Sr2CaO3 (Fddd) was studied in MACE-MPA-0 (machine-learned potential), where its bulk elastic modulus equals 89 GPa.
MgNaRbO₂ (No. 15) was studied in DFT (r2SCAN), where its enthalpy of formation equals -1.93 eV/atom.
Within r²SCAN+SOC, the V_Sb⁰ defect in Bi₂Sr₄Sb (No. 122) (28-atom cell) is found to have a density of states within about 0.4 eV of the Fermi energy of 0.328 states/eV per atom.
The I_Br defect in a sheet of C₃NH₅Br (25% I) was studied in TASK (remark: doubtful), where its VBM depth below vacuum equals 6.84 eV.